Calculated properties

* ordered Al$_{0.25}$Ga$_{0.75}$P in No. 215, (001)-plane biaxial strain: -1.2%: DFT-r2SCAN electron effective mass 0.32 m_0
* WMoS3Se, sheet, -1.6% uniaxial strain in its plane, at right angles to a shortest lattice vector: DFT-r2SCAN electron effective mass 0.42 m_0
* ordered Sn$_{0.875}$Ge$_{0.125}$O in No. 8: DFT-r2SCAN electron effective mass 0.35 m_0
* SnSrTi$_2$O$_6$ in No. 99: revPBE (remark: doubtful) electron effective mass 0.73 m_0
* SnGe$_4$Si$_7$ in No. 8, ε_[010] = +2.25%, uniaxial: mBJ electron effective mass 0.34 m_0
* CaS in No. 225, at the lattice parameters of CaSe: DFT-PBEsol electron effective mass 0.47 m_0
* ordered Sc$_{0.75}$In$_{0.25}$N in No. 166: DFT (LDA) electron effective mass 0.41 m_0
* YScGaN$_3$ in No. 12: DFT-PBE electron effective mass 0.40 m_0
* ScNbO$_4$ in No. 115, at the lattice parameters of YNbO$_4$: DFT-PBEsol (remark: doubtful) electron effective mass 0.61 m_0
* Sb4S2TeSeI4 in Pm: MS2 electron effective mass 0.32 m_0
* YIn$_5$N$_6$ in No. 164: DFT-PBEsol electron effective mass 0.10 m_0
* Li$_8$SiGeO$_8$ in No. 38: PBEsol+U electron effective mass 0.62 m_0
* SrMg$_2$PAs in No. 99: DFT-r2SCAN electron effective mass 0.37 m_0
* AlN: DFT-PBE electron effective mass 0.29 m_0
* ordered MgSe$_{0.4}$Te$_{0.6}$ in No. 166: DFT-PBE (remark: doubtful: the cell isn't fully relaxed) electron effective mass 0.23 m_0
* ZnSnO3 in R3c: DFT-PBE electron effective mass 0.17 m_0
* ordered Ge$_{0.5}$Si$_{0.5}$O$_2$ in No. 4, (001)-plane biaxial strain: +3%: DFT (LDA) electron effective mass 0.55 m_0
* 2H-MoTe$_2$ in No. 194, at a pressure of 0.5 GPa: LDA (VWN) electron effective mass 0.48 m_0
* TiSnS$_2$Se$_2$ in No. 156, at the lattice parameters of HfSnS$_2$Se$_2$: PBE+D3(BJ) (remark: doubtful: the gap is so narrow that the bands may be inverted) electron effective mass 0.68 m_0
* NaLiNb$_2$O$_6$ in No. 146: DFT-PBE electron effective mass 1.18 m_0
* HfNiSi in F-43m: DFT-PBEsol electron effective mass 0.62 m_0
* In$_2$ScAlN$_4$ in No. 6, +3% (100) biaxial strain, out-of-plane dimension fixed: DFT-PBEsol electron effective mass 0.14 m_0
* CuAlCl4 in P-42c, +4.5% shear strain between [001] and [110]: PBEsol+D3(BJ) electron effective mass 0.40 m_0
* ordered GaP$_{0.5}$As$_{0.5}$ in No. 8, -3% (100) biaxial strain, out-of-plane dimension fixed: DFT-r2SCAN electron effective mass 0.35 m_0